[GGA-PBEsol] NH2/H-terminated AlN(10-10) (one NH2 on each surface Al, one H on each surface N), band of the Hf-Cl stretch of Cl bonded to Hf (one mode per cell) at the reacting site after the step N-H* + HfCl4 → N-HfCl3* + HCl, slab model with a cell area of 0.9 nm² (remark: the product may have lower forms; less sure, as it couples to atoms that were held): wave number (harmonic) = 360 cm^-1
[rev-vdW-DF2] α-cristobalite SiO2(101) with 4.9 single silanols per nm², band of the symmetric Ru-C stretch of CH bonded to two C and Ru (one mode per cell) at the reacting site after the step O-H* + Ru(EtCp)(dmpd) → O-Ru(EtCp)* + Hdmpd (dmpd = 2,4-dimethylpentadienyl), 1.6 nm² cell (remark: such values missed their lab check in r2SCAN+rVV10; the product may have lower forms; less sure, as it couples to atoms that were held): wave number (harmonic) = 435 cm^-1
[rev-vdW-DF2] β-Si3N4(0001) with surface densities of 6.0 nm⁻² for NH2 and 6.0 nm⁻² for NH, band of the C-C stretch of CH3 bonded to C (mixed with the wag of CH2 bonded to C and Si; one mode per cell) at the reacting site after the step N-H* + Si(nPr)Cl3 → N-Si(nPr)Cl2* + HCl, slab model with a cell area of 1.5 nm² (remark: such values missed their lab check in r2SCAN+rVV10; the product may have lower forms): wave number (harmonic) = 1023 cm^-1
[PBEsol at r²SCAN's lattice] beta-Ga2O3 in C2/m, complex formed by a C-for-O substitution and the H interstitial (C_{O}–H_{i}), charge +1, at a 3-fold site of O, C1 symmetry, local vibrational mode: the highest of 4, mainly a stretch of O-H (remark: rough, as the stretch pulls hard on its neighbours): harmonic frequency calculated in the 80-atom host supercell with one k-point = 1903 cm^-1
[ωB97X-D3(BJ)] gaseous RuOI2⁺, doublet, cation of: diiodooxoruthenium: harmonic frequency 1 of 6 (lowest to highest) = 65 cm^-1, harmonic frequency 2 of 6 (lowest to highest) = 85 cm^-1, harmonic frequency 3 of 6 (lowest to highest) = 185 cm^-1, harmonic frequency 4 of 6 (lowest to highest) = 252 cm^-1, harmonic frequency 5 of 6 (lowest to highest) = 337 cm^-1, harmonic frequency 6 of 6 (lowest to highest) = 1146 cm^-1
[r²SCAN+rVV10] clean Si0.5Ge0.5(001)-2×1, band of the bend of SiH bonded to Ge and two Si (2 modes per cell) at the reacting site after the step AsH3(g) → AsH2* + H* (at the two atoms of one dimer (bare Si and bare Si)), 2.5 nm² cell (remark: the product may have lower forms): intensity-weighted average harmonic wavenumber = 616 cm^-1, harmonic freq. (deuterated, H → D) = 462 cm^-1
[r²SCAN+rVV10] Si(001)-2×1 with all other surface sites capped by H, band of the symmetric Sn-H stretch of SnH3 bonded to Ge (one mode per cell) at the reacting site after the step SnH4(g) → SnH3* + H* (at the two atoms of one dimer (bare Ge and bare Ge)), slab model with a cell area of 2.4 nm² (remark: the product may have lower forms): wave number (harmonic) = 1897 cm^-1, anharmonic frequency (Morse estimate) = 1833 cm^-1, harmonic freq. (deuterated, H → D) = 1344 cm^-1
[HSE] 2H-WS2, C-for-S substitution (C_{S}), 2H polytype, at the measured lattice, charge 0, C3v symmetry, local vibrational mode: the 2nd highest of 2: wave number within the harmonic approximation = 651 cm^-1
[ωB97X-D3(BJ)] gaseous Ru(O)H, name: hydridooxoruthenium: harmonic frequency 1 of 3 (lowest to highest) = 591 cm^-1, harmonic frequency 2 of 3 (lowest to highest) = 1001 cm^-1, harmonic frequency 3 of 3 (lowest to highest) = 2066 cm^-1
[PBEsol at r²SCAN's lattice] B1 MgO, complex formed by a B-for-Mg substitution and the H interstitial (B_{Mg}–H_{i}), charge 0, C3v symmetry, local vibrational mode: the 3rd highest of 4 (remark: its lab check passed, but had no case like this): wave number within the harmonic approximation = 849 cm^-1
[r²SCAN] 4H-SiC, complex formed by a C-on-Si antisite and an O-for-C substitution (C_{Si}–O_{C}), 4H polytype, charge +2, Cs symmetry, local vibrational mode: the 2nd highest of 2 (remark: may lie within the host's longitudinal optical band): wave number within the harmonic approximation = 1010 cm^-1, ω_harm (¹²C → ¹³C at the defect's C) = 990 cm^-1
[r²SCAN] wurtzite GaN, complex formed by an As-for-N substitution and a P-for-N substitution (As_{N}–P_{N}), charge +2, C1 symmetry, local vibrational mode: the highest of 2, in a phonon gap (remark: its lab check passed, but had no case like this): wave number within the harmonic approximation = 462 cm^-1